Calculated properties

Q: What does r²SCAN+rVV10 give for a free-standing (010) film of 6 cation layers cut from antipolar orthorhombic (Pbca) ZrO2 (indexed on a 10.1 × 5.3 × 5.1 Å cell, at -1.5% biaxial strain, bare) (remark: the same calculation in HSE06 missed its lab check; the k-mesh can miss a band edge)?
A: The bulk-referenced ionization potential (average of the two surfaces) is 8.23 eV.

Task: estimate the one-shot HSE06 on r²SCAN+rVV10 orbitals and geometries result for a vacuum-separated Hf$_{0.5}$Zr$_{0.5}$O$_2$ (001) slab containing 3 cation planes and constructed from the non-centrosymmetric orthorhombic structure (space group Pca2_1) (P along c, Hf and Zr ordered on alternate planes, F⁻ adsorption on the positive side and F-for-O substitution on the negative side, 1 of each per 26 Å²) (remark: this method missed its lab check; the k-mesh can miss a band edge).
Answer: IP (bulk VBM, P⁺ surface) 7.58 eV and bulk-referenced ionization potential of the negatively polarized surface 8.91 eV